Relaxed structures from a DFT study of interstitial O near the interface of SiO2 on 4H-SiC(1-100)

They can include metastable forms and reference structures, such as a clean host or a free molecule. Learned potentials proposed many of the starting structures, and made any amorphous part.

A periodic cell (C80H4O70Si112, charge -2), relaxed in r2SCAN:
266
Lattice="12.3112 0 0 0 10.0772 0 -0.1149 0.7693 25.09" pbc="T T T"
Si 4.532 5.244 0.157
C 7.774 6.96 0.218
C 1.48 7.148 0.245
C 4.613 7.158 0.153
H 3.04 10.008 0.178
Si 1.431 5.261 0.321
C 10.714 6.923 0.459
Si 10.527 5.081 0.667
Si 9.206 2.693 0.96
C 6.129 4.539 0.967
Si 12.277 2.608 1.15
Si 6.121 2.665 1.107
Si 3.03 2.756 1.119
Si 3.06 7.735 1.136
Si 6.183 7.725 1.062
C 12.236 4.499 1.151
C 3.025 4.652 1.177
Si 12.267 7.71 1.213
C 9.181 9.534 1.221
C 3.049 9.602 1.198
C 6.18 9.622 1.16
C 12.235 9.593 1.218
Si 9.194 7.659 1.272
O 9.411 4.713 1.87
Si 4.604 0.181 2.022
C 1.528 2.062 2.014
C 4.569 2.079 1.975
C 7.693 2.119 1.988
C 10.708 2.087 2.02
Si 1.506 0.168 2.052
Si 7.685 0.194 2.079
Si 10.71 0.173 2.095
Si 6.173 5.176 2.849
C 3.072 7.125 2.919
C 6.179 7.095 2.856
Si -0.01 5.159 2.992
Si 3.071 5.237 2.957
C -0.011 7.078 2.973
C 9.235 7.146 3.055
Si 9.255 5.312 3.384
Si 1.521 2.703 3.81
Si 4.609 2.714 3.776
Si 7.678 2.722 3.788
Si 10.765 2.709 3.821
C 1.552 4.587 3.843
C 4.621 4.598 3.781
Si 1.533 7.733 3.837
Si 4.627 7.737 3.783
Si 7.674 7.763 3.847
C 1.52 9.623 3.832
C 4.614 9.63 3.804
C 7.633 4.581 3.858
Si 10.78 7.758 3.889
C 7.675 9.65 3.85
C 10.761 9.642 3.868
C 10.846 4.567 3.972
Si -0.006 0.193 4.736
Si 3.07 0.184 4.698
Si 6.137 0.2 4.713
Si 9.219 0.201 4.74
C -0.008 2.073 4.71
C 3.07 2.08 4.685
C 6.139 2.082 4.672
C 9.219 2.091 4.713
Si 1.54 5.218 5.626
Si 4.612 5.226 5.572
Si 7.702 5.236 5.615
C 1.531 7.117 5.622
C 4.618 7.122 5.575
C 7.676 7.132 5.621
Si 10.766 5.234 5.683
C 10.777 7.128 5.657
Si 6.148 2.714 6.445
Si -0.009 2.716 6.483
Si 3.064 2.714 6.469
Si 9.226 2.722 6.506
C 3.085 4.597 6.494
C 6.137 4.601 6.486
C 9.224 4.592 6.535
Si -0.004 7.747 6.528
Si 3.079 7.739 6.485
Si 9.224 7.748 6.51
Si 6.144 7.75 6.487
C -0.005 9.632 6.512
C 3.067 9.631 6.483
C 6.144 9.636 6.487
C 9.228 9.639 6.513
C 0.006 4.603 6.555
C 4.612 2.082 7.321
C 1.52 2.082 7.356
C 7.675 2.082 7.352
C 10.775 2.091 7.396
Si 1.528 10.27 7.376
Si 4.607 10.269 7.354
Si 7.683 10.273 7.372
Si 10.771 10.275 7.395
Si -0.019 5.233 8.319
Si 3.08 5.206 8.284
Si 6.135 5.231 8.251
Si 9.226 5.206 8.291
C -0.017 7.124 8.316
C 3.078 7.114 8.28
C 6.155 7.124 8.261
C 9.223 7.117 8.293
Si 1.517 2.708 9.12
Si 4.605 2.717 9.072
Si 7.688 2.722 9.112
C 7.662 4.605 9.124
Si 4.634 7.735 9.149
C 4.612 9.621 9.129
Si 10.76 2.729 9.178
C 1.52 4.593 9.174
C 4.629 4.599 9.188
C 10.756 4.616 9.241
Si 1.534 7.746 9.164
Si 7.689 7.751 9.16
Si 10.745 7.751 9.193
C 1.521 9.634 9.164
C 7.693 9.638 9.153
C 10.77 9.643 9.182
C 3.072 2.049 9.92
C 6.127 2.079 9.962
C 9.211 2.086 10.029
Si 3.078 10.235 10.009
Si 6.143 10.275 9.996
Si 9.229 10.283 10.045
C 0.005 2.107 10.108
Si -0.008 10.281 10.076
Si 1.499 5.242 10.923
Si 7.649 5.244 10.856
C 1.536 7.132 10.95
C 4.674 7.119 10.945
Si 4.668 5.224 10.985
Si 10.739 5.264 11.028
C 7.691 7.142 10.955
C 10.725 7.158 11.013
Si 3.055 2.709 11.609
Si 6.081 2.686 11.71
Si 9.221 2.699 11.792
C 3.05 4.595 11.764
C 9.133 4.577 11.794
Si 3.124 7.703 11.787
Si -0.015 7.769 11.817
Si 6.183 7.809 11.835
C 3.089 9.574 11.802
C 6.149 9.683 11.773
C 9.232 9.699 11.844
Si 0 2.762 11.919
C 6.218 4.556 11.885
C -0.025 4.654 11.943
Si 9.189 7.823 11.882
C -0.01 9.633 11.88
C 1.626 2.059 12.645
C 4.531 2.096 12.601
C 7.616 2.126 12.64
C 10.748 2.097 12.715
Si 1.577 10.236 12.664
Si 4.602 10.284 12.656
Si 7.661 10.339 12.673
Si 10.772 10.303 12.776
O 8.707 4.946 13.177
O 3.293 6.933 13.252
O -0.052 7.11 13.328
Si 7.162 4.446 13.534
Si 3 5.34 13.459
O 6.387 7.504 13.476
O 8.986 7.572 13.525
Si 0.102 5.507 13.611
H 10.681 2.485 13.74
O 7.326 2.835 13.906
O 2.134 2.516 13.96
Si 3.776 2.781 14.124
H 4.632 9.829 14.065
O 1.577 5.255 14.221
O 1.701 9.728 14.201
O 7.621 9.733 14.197
Si 7.663 8.104 14.333
O 4.01 4.409 14.35
O 10.827 9.841 14.359
O 11.39 5.08 14.792
O 6.655 5.118 14.89
O 4.203 2.099 15.508
Si 1.748 9.031 15.64
O 2.789 7.783 15.739
O 7.651 7.828 15.934
Si 11.187 9.432 15.88
O 0.234 8.541 15.973
Si 11.304 4.705 16.354
Si 6.087 5.194 16.391
O 10.969 3.124 16.492
O 5.066 6.458 16.455
O 9.962 8.695 16.601
O 2.262 10.163 16.697
O 11.505 0.643 16.789
Si 3.972 7.567 16.834
Si 4.163 2.876 16.924
O 5.443 3.834 16.993
O 10.081 5.504 17.027
O 2.907 3.883 17.09
O 0.405 4.957 17.149
O 4.59 9.072 17.129
Si 8.511 8.377 17.229
O 7.375 5.314 17.317
Si 11.656 2.05 17.488
O 0.889 2.453 17.744
Si 3.53 10.2 17.71
Si 1.491 3.956 17.845
O 7.795 9.674 17.943
O 4.126 1.615 17.954
Si 8.788 5.576 17.997
O 3.22 7.13 18.208
O 8.687 7.181 18.343
O 10.978 2.108 18.946
O 8.939 4.395 19.116
O 3.034 9.639 19.15
O 1.77 4.366 19.38
Si 3.245 8.07 19.532
Si 7.989 10.25 19.48
O 7.866 1.836 19.7
O 9.531 9.799 19.713
O 4.724 7.927 20.13
Si 8.518 3.287 20.26
O 11.677 8.189 20.322
O 2.03 7.599 20.448
O 6.932 9.428 20.436
Si 11.214 2.171 20.551
Si 10.646 9.369 20.801
Si 1.155 4.355 20.878
O 6.885 6.758 20.946
O 0.137 3.103 20.997
Si 6.054 8.152 21.004
O 11.473 0.664 21.098
O 9.834 2.823 21.096
O 0.33 5.75 21.062
Si 0.566 7.357 21.071
O 7.641 4.212 21.294
O 2.383 4.14 21.937
Si 7.613 5.714 21.963
O 9.749 8.864 22.026
O 9.101 6.365 22.229
O 5.525 8.319 22.515
O 0.587 7.923 22.564
Si 9.404 7.723 23.094
O 2.945 8.875 23.094
O 6.876 5.693 23.404
Si 2.695 4.494 23.496
Si 4.483 8.876 23.617
O 4.032 5.418 23.729
Si 1.418 8.754 23.663
O 0.817 10.279 23.708
O 4.938 10.451 23.739
H 9.29 4.549 23.788
O 7.614 10.77 23.837
O 1.397 5.389 23.903
O 10.522 10.633 23.924
O 8.113 8.226 23.963
O 10.696 7.642 24.075
O 2.837 3.239 24.549
Si 9.062 0.901 24.595
Si 11.98 0.949 24.59
Si 6.174 1.048 24.551
O 9.119 2.482 24.738
O 12.163 2.579 24.749
O 6.004 2.668 24.71
C 9.133 4.943 24.784
Si 7.463 5.854 24.958

A periodic cell (C80H4O70Si112, charge -2), relaxed in r2SCAN:
266
Lattice="12.3112 0 0 0 10.0772 0 -0.1149 0.7693 25.09" pbc="T T T"
Si 7.566 5.047 0.177
Si 4.484 5.23 0.182
C 1.46 7.148 0.246
C 4.558 7.154 0.2
H 3.003 9.999 0.202
Si 10.75 5.059 0.31
Si 1.437 5.258 0.328
C 10.8 6.948 0.344
C 7.561 6.781 0.795
Si 9.144 7.75 0.824
C 5.949 4.447 0.974
C 9.199 4.427 1.035
Si 6.025 2.636 1.143
Si 2.991 2.764 1.139
Si 9.174 2.633 1.19
Si 12.261 2.612 1.178
C 12.285 4.492 1.192
C 2.987 4.653 1.196
Si 3.01 7.729 1.154
Si 6.024 7.748 1.227
Si 12.252 7.711 1.222
C 3.002 9.597 1.225
C 6.118 9.623 1.189
C 9.149 9.63 1.154
C 12.2 9.592 1.209
O 7.583 5.891 1.947
C 1.496 2.056 2.049
C 4.494 2.061 2.035
Si 10.674 0.138 2.097
Si 1.458 0.165 2.062
Si 4.543 0.18 2.058
Si 7.641 0.158 2.09
C 10.715 2.03 2.081
C 7.6 2.055 2.059
Si 6.147 5.255 2.826
Si 9.078 5.28 2.815
C 9.262 7.169 2.938
Si 3.024 5.235 2.965
Si 12.237 5.18 2.962
C 3.004 7.126 2.953
C 12.276 7.083 2.98
C 5.988 7.175 3.019
Si 1.479 2.702 3.829
Si 4.539 2.714 3.81
Si 7.625 2.694 3.825
Si 10.701 2.708 3.826
C 4.564 4.593 3.809
C 10.683 4.583 3.805
Si 1.476 7.731 3.848
Si 7.669 7.728 3.792
Si 10.722 7.735 3.836
C 7.623 4.542 3.858
C 1.481 4.585 3.856
Si 4.51 7.773 3.871
C 1.465 9.624 3.851
C 7.64 9.622 3.863
C 10.718 9.622 3.875
C 4.534 9.652 3.853
Si 3.003 0.195 4.723
Si 6.093 0.18 4.714
Si 9.178 0.174 4.734
Si 12.244 0.187 4.73
C 3.005 2.083 4.726
C 6.079 2.067 4.702
C 9.174 2.063 4.729
C 12.248 2.08 4.725
Si 1.475 5.216 5.623
Si 4.561 5.219 5.576
Si 7.637 5.209 5.581
Si 10.702 5.218 5.57
C 1.483 7.112 5.643
C 4.542 7.118 5.641
C 7.646 7.107 5.606
C 10.728 7.111 5.633
Si 3.01 2.706 6.483
Si 6.096 2.702 6.456
Si 9.181 2.703 6.486
Si 12.244 2.707 6.486
C 3.024 4.591 6.516
C 6.09 4.588 6.483
C 9.183 4.589 6.501
C 12.236 4.593 6.511
Si 3.019 7.736 6.52
Si 6.111 7.733 6.478
Si 9.182 7.73 6.49
Si 12.247 7.734 6.515
C 3.01 9.628 6.51
C 6.103 9.623 6.499
C 9.185 9.622 6.519
C 12.251 9.626 6.518
C 4.56 2.074 7.343
C 1.463 2.078 7.378
C 7.636 2.074 7.364
C 10.721 2.083 7.412
Si 1.472 10.261 7.388
Si 4.562 10.255 7.362
Si 7.645 10.257 7.373
Si 10.72 10.261 7.4
Si 6.098 5.22 8.236
Si 3.029 5.22 8.29
Si 9.187 5.223 8.263
Si 12.236 5.223 8.283
C 3.031 7.114 8.312
C 6.122 7.112 8.268
C 9.189 7.117 8.289
C 12.251 7.116 8.316
Si 1.46 2.697 9.135
Si 4.57 2.702 9.085
Si 7.64 2.704 9.121
C 7.633 4.591 9.111
C 4.573 9.613 9.142
Si 10.727 2.711 9.189
C 1.464 4.586 9.167
C 4.585 4.591 9.187
C 10.706 4.602 9.227
Si 1.486 7.741 9.174
Si 4.601 7.728 9.157
Si 7.654 7.743 9.162
Si 10.706 7.745 9.194
C 1.474 9.628 9.178
C 7.657 9.629 9.162
C 10.732 9.635 9.194
C 3.027 2.046 9.928
C 6.088 2.067 9.972
C 9.172 2.075 10.034
Si 3.036 10.225 10.017
Si 6.107 10.26 10.004
C -0.039 2.098 10.129
Si 9.193 10.269 10.055
Si 12.263 10.271 10.095
Si 7.632 5.232 10.849
Si 1.465 5.236 10.923
Si 4.631 5.218 10.988
Si 10.702 5.256 11.022
C 1.499 7.126 10.958
C 4.648 7.112 10.956
C 7.663 7.131 10.962
C 10.694 7.15 11.017
Si 3.016 2.7 11.617
Si 6.053 2.676 11.715
Si 9.192 2.684 11.797
C 3.015 4.588 11.759
C 9.109 4.559 11.781
Si 3.091 7.697 11.791
Si -0.047 7.767 11.823
C 3.055 9.568 11.811
C 6.121 9.673 11.781
Si -0.034 2.755 11.94
C 6.193 4.548 11.873
C 12.25 4.651 11.941
Si 6.158 7.799 11.853
Si 9.158 7.813 11.893
C -0.038 9.629 11.901
C 9.202 9.692 11.857
C 4.501 2.09 12.593
C 7.587 2.116 12.641
C 1.597 2.051 12.668
C 10.714 2.089 12.732
Si 1.551 10.223 12.699
Si 4.574 10.277 12.661
Si 7.631 10.329 12.684
Si 10.744 10.293 12.801
O 8.694 4.941 13.157
O 3.261 6.929 13.255
O 12.238 7.117 13.333
Si 7.151 4.445 13.523
Si 2.976 5.334 13.458
O 6.37 7.506 13.494
O 8.961 7.568 13.537
Si 0.075 5.516 13.611
H 10.639 2.48 13.756
O 7.299 2.834 13.899
O 2.12 2.516 13.973
Si 3.765 2.778 14.121
H 4.606 9.831 14.07
O 1.55 5.241 14.21
O 1.711 9.723 14.237
O 7.597 9.732 14.21
O 4.003 4.407 14.328
Si 7.647 8.103 14.362
O 10.815 9.831 14.382
O 11.367 5.122 14.797
O 6.682 5.125 14.878
O 4.239 2.09 15.482
Si 1.761 9.011 15.68
O 2.796 7.755 15.771
Si 11.193 9.422 15.904
O 7.657 7.843 15.964
O 0.24 8.526 15.985
O 11.046 3.112 16.4
Si 11.338 4.705 16.353
Si 6.133 5.192 16.387
O 5.118 6.457 16.405
O 9.968 8.691 16.628
O 11.532 0.634 16.803
Si 4.039 7.571 16.812
O 2.284 10.12 16.757
Si 4.207 2.873 16.897
O 5.488 3.827 16.97
O 2.954 3.888 17.012
O 4.651 9.088 17.04
O 0.45 4.954 17.13
O 10.126 5.468 17.074
O 7.426 5.298 17.304
Si 8.522 8.368 17.275
Si 11.716 2.069 17.439
O 0.958 2.45 17.687
Si 3.607 10.187 17.705
Si 1.556 3.955 17.803
O 4.167 1.619 17.928
Si 8.821 5.547 18.031
O 7.812 9.647 18.027
O 3.397 7.13 18.231
O 8.71 7.154 18.368
O 11.035 2.24 18.882
O 8.956 4.366 19.142
O 3.248 9.617 19.177
O 1.905 4.36 19.323
Si 3.49 8.053 19.565
O 9.716 9.836 19.589
Si 8.13 10.231 19.553
O 7.976 1.814 19.805
O 4.987 7.902 20.122
O 11.969 8.253 20.094
Si 8.644 3.278 20.345
Si 11.359 2.216 20.476
O 2.296 7.569 20.498
O 7.169 9.371 20.582
Si 10.916 9.408 20.598
Si 1.278 4.4 20.82
O 11.739 0.701 20.89
O 0.253 3.165 20.933
O 0.467 5.803 20.942
Si 0.761 7.399 20.969
O 9.99 2.788 21.107
Si 6.23 8.12 21.136
O 7.045 6.723 21.215
O 7.907 4.247 21.435
O 10.095 8.909 21.85
O 2.457 4.177 21.923
Si 7.898 5.718 22.185
O 9.302 6.526 22.423
O 0.673 7.969 22.448
O 5.551 8.31 22.587
Si 9.715 7.982 23.087
O 2.939 8.897 23.134
Si 2.703 4.517 23.497
O 4.019 5.462 23.725
O 7.286 5.482 23.654
Si 1.388 8.761 23.655
Si 4.47 8.868 23.663
O 0.772 10.287 23.702
O 7.571 0.905 23.834
O 4.916 10.445 23.753
O 10.482 0.809 23.876
O 1.395 5.399 23.899
H 10.792 5.413 23.995
O 11.055 7.952 24.023
O 8.658 8.653 24.072
Si 11.956 0.99 24.583
Si 6.121 1.069 24.575
Si 9.024 1.128 24.571
O 2.829 3.265 24.565
O 12.195 2.61 24.784
O 5.87 2.664 24.755
O 9.063 2.754 24.777

A periodic cell (C80H4O70Si112, charge +2), relaxed in r2SCAN:
266
Lattice="12.3112 0 0 0 10.0772 0 -0.1149 0.7693 25.09" pbc="T T T"
Si 4.522 5.272 0.146
C 4.602 7.185 0.142
C 7.757 7.011 0.183
C 1.503 7.176 0.228
H 3.035 10.041 0.162
Si 1.505 5.288 0.27
C 10.719 7.242 0.424
C 9.206 4.363 0.461
C 12.24 4.546 1.01
C 6.091 4.571 1.012
Si 6.151 7.772 1.039
Si 9.184 2.593 1.093
Si 12.297 2.623 1.129
Si 6.091 2.686 1.103
Si 3.03 2.786 1.101
Si 3.07 7.772 1.124
C 6.16 9.658 1.145
C 3.034 4.678 1.166
Si 0.037 7.78 1.194
C 3.041 9.64 1.185
C 9.162 9.634 1.209
C 12.231 9.648 1.201
Si 9.129 7.748 1.27
O 9.441 5.287 1.514
Si 1.511 0.206 2.048
Si 4.589 0.212 2.017
C 1.523 2.102 2.01
C 4.554 2.11 1.982
C 7.645 2.119 2.029
C 10.728 2.105 2.042
Si 7.641 0.209 2.095
Si 10.711 0.191 2.106
Si 6.133 5.247 2.846
C 6.163 7.144 2.842
Si 12.235 5.227 2.882
Si 3.047 5.269 2.928
C 12.274 7.126 2.938
C 3.058 7.157 2.907
Si 9.23 5.371 3.142
C 9.207 7.227 3.066
Si 1.508 2.735 3.803
Si 4.575 2.737 3.782
Si 7.668 2.737 3.811
Si 10.733 2.73 3.831
C 1.486 4.624 3.782
C 4.598 4.628 3.776
C 7.664 4.63 3.788
Si 1.525 7.77 3.826
Si 4.606 7.777 3.781
C 1.502 9.658 3.82
C 4.595 9.666 3.799
C 10.752 4.62 3.86
Si 7.637 7.809 3.858
Si 10.766 7.807 3.883
C 7.651 9.682 3.857
C 10.747 9.677 3.867
Si -0.02 0.225 4.733
Si 3.051 0.211 4.7
Si 6.112 0.231 4.717
Si 9.199 0.221 4.746
C 3.044 2.111 4.681
C 6.118 2.123 4.672
C 9.2 2.114 4.71
C 12.282 2.118 4.698
Si 1.498 5.25 5.593
Si 4.591 5.253 5.569
Si 7.655 5.259 5.607
Si 10.765 5.255 5.64
C 1.51 7.144 5.599
C 4.6 7.15 5.564
C 10.759 7.148 5.63
C 7.66 7.15 5.608
Si 3.042 2.732 6.464
Si 6.124 2.733 6.457
Si 9.209 2.737 6.497
Si 12.28 2.734 6.488
C -0.026 4.621 6.511
C 3.05 4.622 6.468
C 6.117 4.619 6.46
C 9.208 4.628 6.486
Si -0.021 7.774 6.52
Si 3.061 7.768 6.483
Si 6.123 7.778 6.488
Si 9.209 7.776 6.508
C -0.026 9.661 6.5
C 3.047 9.657 6.476
C 6.127 9.665 6.482
C 9.211 9.663 6.506
C 4.587 2.106 7.321
C 1.5 2.105 7.354
C 7.663 2.11 7.351
C 10.751 2.116 7.393
Si 1.511 10.289 7.384
Si 4.586 10.288 7.363
Si 7.668 10.293 7.381
Si 10.752 10.294 7.404
Si 6.12 5.253 8.24
C 6.142 7.144 8.249
Si 3.053 5.248 8.274
Si -0.039 5.253 8.297
Si 9.209 5.257 8.276
C -0.032 7.144 8.296
C 3.062 7.142 8.265
C 9.211 7.148 8.275
Si 1.49 2.721 9.132
Si 4.592 2.73 9.083
Si 7.662 2.734 9.129
C 7.654 4.621 9.103
C 4.596 9.642 9.126
C 7.679 9.66 9.149
Si 10.754 2.737 9.191
C 1.497 4.61 9.153
C 4.606 4.618 9.162
C 10.729 4.628 9.215
Si 1.517 7.768 9.166
Si 4.62 7.758 9.152
Si 7.674 7.776 9.162
Si 10.733 7.773 9.195
C 1.505 9.653 9.159
C 10.757 9.662 9.179
C 3.054 2.07 9.918
C 6.109 2.095 9.963
C 9.196 2.104 10.026
Si 3.062 10.251 10.019
Si 6.128 10.288 10.007
C -0.014 2.118 10.11
Si -0.021 10.29 10.093
Si 9.217 10.296 10.057
Si 1.489 5.256 10.926
Si 7.645 5.261 10.855
C 1.521 7.146 10.941
C 4.666 7.137 10.933
C 7.681 7.156 10.942
Si 4.645 5.244 10.987
Si 10.723 5.278 11.027
C 10.712 7.169 10.998
Si 3.038 2.722 11.62
Si 6.062 2.7 11.719
Si 9.216 2.704 11.8
C 3.037 4.608 11.753
C 9.115 4.581 11.792
Si 3.111 7.718 11.787
Si -0.03 7.777 11.825
Si 6.175 7.822 11.845
C 3.078 9.59 11.797
C 6.14 9.697 11.773
C 9.222 9.713 11.845
Si -0.014 2.772 11.931
C 6.206 4.572 11.866
C -0.042 4.663 11.928
Si 9.177 7.836 11.886
C -0.018 9.641 11.887
C 4.516 2.109 12.6
C 7.601 2.134 12.648
C 1.614 2.064 12.658
C 10.735 2.099 12.725
Si 1.569 10.236 12.697
Si 4.592 10.296 12.666
Si 7.653 10.341 12.693
Si 10.765 10.302 12.803
O 8.697 4.959 13.159
O 3.289 6.944 13.237
O 12.226 7.107 13.322
Si 7.147 4.476 13.538
Si 2.994 5.354 13.466
O 6.388 7.504 13.471
O 8.977 7.572 13.515
Si 0.08 5.508 13.623
H 10.668 2.495 13.749
O 7.321 2.855 13.885
O 2.119 2.537 13.955
Si 3.764 2.788 14.142
H 4.626 9.835 14.069
O 1.564 5.264 14.201
O 1.732 9.722 14.22
O 7.614 9.727 14.204
O 4.006 4.415 14.337
Si 7.661 8.097 14.353
O 10.823 9.818 14.365
O 11.379 5.036 14.786
O 6.644 5.128 14.891
O 4.202 2.074 15.497
O 2.816 7.746 15.736
Si 1.772 8.994 15.66
O 7.665 7.812 15.947
O 0.254 8.492 15.942
Si 11.209 9.384 15.885
Si 11.321 4.652 16.358
Si 6.097 5.154 16.413
O 10.992 3.071 16.5
O 5.073 6.409 16.497
O 9.994 8.631 16.607
O 2.275 10.1 16.747
O 11.539 0.59 16.791
Si 4.184 2.825 16.934
Si 3.978 7.522 16.855
O 5.469 3.777 16.981
O 10.105 5.442 17.049
O 2.931 3.836 17.085
O 0.434 4.917 17.119
Si 8.55 8.316 17.25
O 4.612 9.017 17.156
O 7.404 5.254 17.311
Si 11.682 1.996 17.493
Si 3.558 10.146 17.747
O 0.904 2.42 17.775
Si 1.513 3.922 17.831
O 4.152 1.564 17.958
Si 8.807 5.51 18.007
O 7.884 9.617 18.007
O 3.2 7.094 18.224
O 8.706 7.115 18.361
O 10.993 2.006 18.958
O 8.939 4.338 19.147
O 3.108 9.585 19.209
O 1.79 4.362 19.363
Si 8.014 10.169 19.545
Si 3.284 8.007 19.558
O 7.909 1.749 19.752
O 9.506 9.66 19.937
O 4.763 7.78 20.155
Si 8.562 3.202 20.27
O 11.757 8.144 20.32
O 2.102 7.557 20.544
O 6.932 9.35 20.483
Si 11.262 2.117 20.55
Si 1.194 4.311 20.855
Si 10.754 9.305 20.868
O 0.183 3.056 20.996
Si 6.071 8.07 21.027
O 9.886 2.77 21.115
O 0.368 5.7 21.11
O 6.958 6.698 21.067
Si 0.619 7.301 21.092
O 11.533 10.699 21.143
O 7.674 4.101 21.342
O 2.433 4.103 21.919
Si 7.64 5.574 22.006
O 10.092 8.716 22.247
O 9.145 6.217 22.363
O 5.534 8.267 22.546
O 0.548 7.877 22.613
Si 9.364 7.625 23.098
O 2.942 8.902 23.074
Si 2.753 4.491 23.449
H 11.147 4.863 23.484
O 6.972 5.534 23.491
Si 1.423 8.769 23.625
Si 4.482 8.89 23.584
O 4.096 5.404 23.733
O 0.791 10.282 23.693
O 4.947 10.463 23.713
O 7.618 0.784 23.837
O 1.488 5.446 23.853
O 8.13 8.258 23.933
O 10.496 10.745 23.926
O 10.524 7.184 24.394
Si 6.153 1.089 24.528
O 2.84 3.259 24.548
Si 9.047 1.047 24.576
Si 11.982 0.99 24.558
O 12.168 2.618 24.735
O 5.982 2.708 24.713
O 9.1 2.665 24.716
Si 10.795 5.417 24.788
Si 7.395 5.886 25.026
